Computed values

We ran r2SCAN+rVV10 on tetragonal Cs2AgHgCl6 (cesium silver mercury chloride) [No. 139] and found that its theoretical bandgap energy is 0.18 eV.
We ran r2SCAN meta-GGA on orthorhombic KVO3·H2O [No. 62] and found that its mass per unit volume is 2.59 g cm⁻³, its decomposition energy ΔE_d (compound minus competing phases) is 13 meV atom⁻¹ and its E_coh per atom is 4.66 eV/atom.